Simulation summary

[r²SCAN] 3C-SiC [F-43m], Mg on C's site, neutral, Mg relaxed off the site, like an interstitial beside a vacancy: d(Mg–C) for the 3 closest C neighboring Mg or its starting site = 2.11 angstrom, spring constant for stretching between magnesium and each of the 3 closest carbon atoms adjacent to it or to its initial position = 5.3 eV/Å², d(Mg–Si) for the 3 closest Si neighboring Mg or its starting site = 2.27 angstrom, spring constant for stretching between magnesium and each of the 3 closest silicon atoms adjacent to it or to its initial position = 11.7 eV/Å², interatomic distance between Mg and the 4th nearest of the silicon atoms neighboring it or its starting position = 2.76 angstrom, longitudinal spring constant between magnesium and its 4th nearest silicon atom among the neighbors of its relaxed and initial positions = 2.1 eV/Å²
[r²SCAN] C [Fd-3m], interstitial Mg, charge -2: d(Mg–C) for the 4th nearest C atom = 1.92 angstrom, Mg–C stretching force constant for the 4th nearest C atom = 15.2 eV/Å², d(Mg–C) for the 5th nearest C atom = 2.03 angstrom, Mg–C stretching force constant for the 5th nearest C atom = 9.1 eV/Å², d(Mg–C) for the 6th nearest C atom = 2.04 angstrom, Mg–C stretching force constant for the 6th nearest C atom = 8.5 eV/Å²